{"formula": "rhombohedral zinc indium gallium oxide (ZnInGaO4)", "sg": "R3m", "case": "substitutional iron on the gallium site, ordered model, charge state 0, 5 unpaired spins, defect density 1e20 cm^-3, relaxation time approximation at 300 K", "xc": "PBEsol (partly with r2SCAN force constants) + T-matrix and Boltzmann transport", "remark": "the same calculation in r2SCAN missed its lab check; leaves out scattering by the defect's spin or reorientation; the real, disordered material conducts heat much less well", "phonon frequency at 50% thermal conductivity accumulation [THz]": 1.7, "cutoff phonon mean free path for 50% accumulation of κ_lat [nm]": 170}
{"formula": "3C-SiC", "case": "substitutional hydrogen on the carbon site, q = +3, defect density 1×10²⁰ cm⁻³, RTA at 300 K, without phonon-carrier scattering", "xc": "r2SCAN + T-matrix and Boltzmann transport", "remark": "this method missed its lab check on dopants that give free carriers; the defect's scattering is probably a little low; rough, as an atom is too loosely held to be harmonic", "phonon frequency at 50% thermal conductivity accumulation [THz]": 1.9, "cutoff phonon mean free path for 50% accumulation of κ_lat [nm]": 2200}